DFT results

| compound | system | method | remark | shortest bond length O-Ga [Å] | longest bond length O-Ga [Å] | bond length O-C (to the adsorbate) [Å] |
|---|---|---|---|---|---|---|
| bare β-Ga2O3(010) | surface O atom (bonded to 2 Ga, and to C of the adsorbate; 0.1 Å above the adsorbate-free surface's top heavy atom) beside reacted hexafluoroacetylacetone (enol) (split into C5HF6O2 (on Ga and O) and H (on O)), coverage 0.73 per nm² | r2SCAN+rVV10 | the surface is metastable, as it has a lower form; other products may be lower | 1.92 | 2.02 | 1.49 |